Calculated properties

We ran non-spin-polarized r²SCAN+rVV10//rev-vdW-DF2 on the reaction Ru(dmbd)* + O* → Ru(CH3C(CH)C(CH2)CH3)* + OH* on Ru(10-11) (dmbd: 2,3-dimethylbutadiene) (remark: the same calculation in rev-vdW-DF2 missed its lab check; these minima needn't be the lowest) and found that its forward reaction barrier relative to the local minimum directly before the TS is 1.181 eV and its reverse Ea from the product-side minimum next to the TS is 0.422 eV.